orthorhombic iron tetraboride; r2SCAN; density of electronic states g(E) within roughly 0.4 eV on either side of the Fermi level: 0.332 states/eV per atom; GH: 208.0 GPa; Young's modulus E in the Hill approximation: 501.5 GPa; Poisson's ratio (Hill): 0.206; vL (polycrystal): 11.01 km s⁻¹; isotropic aggregate VS: 6.700 km s⁻¹